When a neutral O vacancy in LaZnPO in P4/nmm (under -2.4% of biaxial strain in the (001) plane (on the ordered crystal's own axes), 32-atom cell) is calculated with GGA-PBE (remark: doubtful: the moment doesn't fit the electron count, so bands are partly filled on this k-mesh), the net spin magnetic moment per cell is 0.748 Bohr magnetons and the maximum local spin moment is 0.062 Bohr magnetons.

We ran PBE+D3(BJ) on the point defect P_Se (site 3 of 3) in ordered W0.75Mo0.25Se1.5Te0.5 in No. 25 (1/12 substitution) (remark: doubtful) and found that its net spin magnetic moment per cell is 0.241 Bohr magnetons and its maximum local spin moment is 0.043 Bohr magnetons.

When the point defect Ge_Al in YAlO3 in No. 155 (1/8 substitution) is calculated with GGA-PBE, the net spin magnetic moment per cell is 0.999 Bohr magnetons and the maximum local spin moment is 0.310 Bohr magnetons.

We ran LDA on the point defect Bi_Zn in wolframite-type ZnWO4 (1/4 substitution) and found that its net spin magnetic moment per cell is 0.902 Bohr magnetons and its maximum local spin moment is 0.205 Bohr magnetons.